Calculated properties

When Eu2TiO5 (Pnma) is calculated with DFT-r2SCAN, the energy separation between the spin-up and spin-down valence band maxima is 0.89 eV and the spin splitting between the conduction band edges is 2.73 eV.